Calculated properties

Si-Si oxidation in SiH2F-SiH3 (Si cluster model) by aqueous H2O2 + NH3, 3 additional explicit waters, 1 M preassociated etchant, alternative (not the lowest) path, multistep oxidation
functional: ωB97M-V/C-PCM//B3LYP-D4
remark: this method missed its lab check
ΔG‡(25 °C, largest rise from reactants or any earlier minimum): 39.9 kJ mol⁻¹

the aqueous cleavage of the Ge-O bond of Ge(OH)F2-OSiH3 (a cluster model of SiGe's oxide) by H2O2 (keeping its O-O bond), 3 further explicit waters, etchant at 1 mol/L, associative path
functional: LC-ωPBE-D3(BJ)/SMD//B3LYP-D4
remark: this method missed its lab check; another of the molecules may react from a side branch more easily
overall free-energy barrier ΔG‡ (25 °C, largest climb from the reactants or any earlier minimum, even an off-pathway one): 39.7 kJ mol⁻¹
log10 of the reaction rate per bond in 1/s from the Eyring equation at 25 °C with 1 M etchant: 5.8

the aqueous oxidation of the Si-Sb bond of SiH2(OH)-SbH2 (a cluster model of antimony-doped silicon) by H2O2 with HCl, 3 further explicit waters, etchant at 1 mol/L, its parts already together, an alternative to the lowest path found, multistep oxidation
functional: ωB97M-V/SMD//B3LYP-D4
remark: this method missed its lab check; rough, as a constrained structure stands in for a saddle; probably too high, as this functional overestimates saddles with a long O-O bond
ΔG‡(25 °C, largest rise from reactants or any earlier minimum): 99.6 kJ mol⁻¹

Sc–N bond cleavage in ScF2(H2O)-NHSc(OH)2(H2O) (a cluster model of ScN) by HF in aqueous solution, 3 extra explicit H2O, [etchant] = 1 M, incoming ligand coordinates to the metal first
functional: PBE0-D3(BJ)/SMD//B3LYP-D4
remark: this method missed its lab check; the metal has fewer neighbors than in many solids, so may react far more easily than its film; the metal may hold too few waters; ωB97M-V's barriers on metals are below measured ones; forms with a further bridge, which can be much lower, were left out
ΔG‡(25 °C, largest rise from reactants or any earlier minimum): 44.0 kJ mol⁻¹
log10 of the reaction rate per bond in 1/s from the Eyring equation at 25 °C with 1 M etchant: 5.1

hydrolysis of the Ge-H bond of Ge(GeH3)(SiH3)2-H (SiGe cluster model) in water, microsolvated by 3 additional waters, in pure water, direct adduct-free channel
functional: ωB97M-V/SMD//B3LYP-D4
remark: this method missed its lab check; ωB97M-V's barriers for Ge and SiGe are far above those from measured etch rates
ΔG‡(25 °C, largest rise from reactants or any earlier minimum): 193.9 kJ mol⁻¹
log10 of the per-bond transition state theory rate in s⁻¹ at 25 °C in pure H2O: -21.2

aqueous cleavage of the Si-Si bond of SiH(OH)-SiH2 in the ring SiH(OH)(SiH2)5 (a cluster model of amorphous silicon) by F⁻, extra explicit waters: 3, etchant: 1 M, mechanism: associative
functional: r²SCAN-D4/SMD//B3LYP-D4
remark: this method missed its lab check; rough, as its top isn't a saddle
ΔG‡(25 °C, largest rise from reactants or any earlier minimum): 45.0 kJ mol⁻¹
log10 of the reaction rate per bond in 1/s from the Eyring equation at 25 °C with 1 M etchant: 4.9

the aqueous cleavage of the Si-Si bond of SiH2(SiH3)-SiH3 (a cluster model of silicon) by HF2⁻, 4 further explicit waters, etchant at 1 mol/L, associative path
functional: LC-ωPBE-D3(BJ)/SMD//B3LYP-D4
remark: this method missed its lab check
ΔG‡(25 °C, largest rise from reactants or any earlier minimum): 116.8 kJ mol⁻¹
log10 of the reaction rate per bond in 1/s from the Eyring equation at 25 °C with 1 M etchant: -7.7

the aqueous cleavage of the Hf-O bond of Hf(OH)3-OY(OH)2(H2O) (a cluster model of doped or mixed HfO2) by H3PO4, 3 further explicit waters, etchant at 1 mol/L, a path on which the metal first binds the new group
functional: ωB97M-V/C-PCM//B3LYP-D4
remark: this method missed its lab check; the metal has fewer neighbors than in many solids, so may react far more easily than its film; the metal may hold too few waters; ωB97M-V's barriers on metals are below measured ones; forms with a further bridge, which can be much lower, were left out
overall free-energy barrier ΔG‡ (25 °C, largest climb from the reactants or any earlier minimum, even an off-pathway one): 58.5 kJ mol⁻¹
log10 of the reaction rate per bond in 1/s from the Eyring equation at 25 °C with 1 M etchant: 2.6

aqueous-phase scission of the hafnium–oxygen bond in Hf(OH)3-OHf(OH)3 (a molecular model for HfO2) by the F⁻ ion, 2 extra explicit H2O, [etchant] = 1 M, incoming ligand coordinates to the metal first
functional: LC-ωPBE-D3(BJ)/SMD//B3LYP-D4
remark: this method missed its lab check; the metal has fewer neighbors than in many solids, so may react far more easily than its film; the metal may hold too few waters; ωB97M-V's barriers on metals are below measured ones; forms with a further bridge, which can be much lower, were left out
ΔG‡(25 °C, largest rise from reactants or any earlier minimum): 55.2 kJ mol⁻¹
log10 of the reaction rate per bond in 1/s from the Eyring equation at 25 °C with 1 M etchant: 3.1

Si-Ge bond breaking by NH2O⁻(aq) in SiGe modeled as a Si(GeH3)2(OH)-GeH3 cluster, extra explicit waters: 3, etchant: 1 M, mechanism: associative
functional: ωB97M-V/SMD//B3LYP-D4
remark: this method missed its lab check; ωB97M-V's barriers for Ge and SiGe are far above those from measured etch rates
ΔG‡(25 °C, largest rise from reactants or any earlier minimum): 40.0 kJ mol⁻¹
log10 of the reaction rate per bond in 1/s from the Eyring equation at 25 °C with 1 M etchant: 5.8

neutral Ti–O bond hydrolysis in Ti(OH)3–OTi(OH)3 (TiO2 cluster model) in water, no explicit water beyond the model, etchant concentration 1 mol·L⁻¹, hydrolysis mechanism
functional: ωB97M-V/C-PCM//B3LYP-D4
remark: this method missed its lab check; the metal has fewer neighbors than in many solids, so may react far more easily than its film; the metal may hold too few waters; ωB97M-V's barriers on metals are below measured ones; forms with a further bridge, which can be much lower, were left out
ΔG‡(25 °C, largest rise from reactants or any earlier minimum): 44.8 kJ mol⁻¹
log10 of the per-bond transition state theory rate in s⁻¹ at 25 °C in pure H2O: 5.0

aqueous Si-O bond rupture in the Si(OH)3-OSi(NH2)3 cluster model of Si oxynitride with OH⁻ as the etching species, extra explicit waters: 3, etchant: 1 M, mechanism: associative
functional: PBE0-D3(BJ)/SMD//B3LYP-D4
remark: this method missed its lab check
ΔG‡(25 °C, largest rise from reactants or any earlier minimum): 64.5 kJ mol⁻¹
log10 of the reaction rate per bond in 1/s from the Eyring equation at 25 °C with 1 M etchant: 1.5

neutral hydrolysis of the B–O bond of the borosilicate glass model cluster B(OH)2–OSi(OH)3 in water, competing associative path, not the lowest found, 2 extra explicit waters, pure water
functional: DLPNO-CCSD(T)/CBS//B3LYP-D4 plus ωB97M-V/SMD solvation
remark: this method missed its lab check
ΔG‡(25 °C, largest rise from reactants or any earlier minimum): 85.6 kJ mol⁻¹

aqueous reaction of HF with TiF3-NHTi(OH)3 (a model cluster for the oxidised surface of titanium nitride) that breaks the Ti–N bond, 3 extra explicit H2O, [etchant] = 1 M, incoming ligand coordinates to the metal first
functional: PBE0-D3(BJ)/SMD//B3LYP-D4
remark: this method missed its lab check; the metal has fewer neighbors than in many solids, so may react far more easily than its film; the metal may hold too few waters; ωB97M-V's barriers on metals are below measured ones; forms with a further bridge, which can be much lower, were left out
ΔG‡(25 °C, largest rise from reactants or any earlier minimum): 38.3 kJ mol⁻¹
log10 of the reaction rate per bond in 1/s from the Eyring equation at 25 °C with 1 M etchant: 6.1

the aqueous oxidation of the Si-Si bond of SiH2(NH2)-SiH3 (a cluster model of silicon-rich nitride) by H2O2, 3 further explicit waters, etchant at 1 mol/L, an alternative to the lowest path found, multistep oxidation
functional: LC-ωPBE-D3(BJ)/SMD//B3LYP-D4
remark: this method missed its lab check; rough, as a constrained structure stands in for a saddle
ΔG‡(25 °C, largest rise from reactants or any earlier minimum): 87.1 kJ mol⁻¹

the aqueous cleavage of the Si-Br bond of Si(SiH3)3-Br (a cluster model of silicon after a halogen's etch) by F⁻, 6 further explicit waters, etchant at 1 mol/L, associative path
functional: PBE0-D3(BJ)/SMD//B3LYP-D4
remark: this method missed its lab check; rough, as its top isn't a saddle
ΔG‡(25 °C, largest rise from reactants or any earlier minimum): 31.4 kJ mol⁻¹
log10 of the reaction rate per bond in 1/s from the Eyring equation at 25 °C with 1 M etchant: 7.3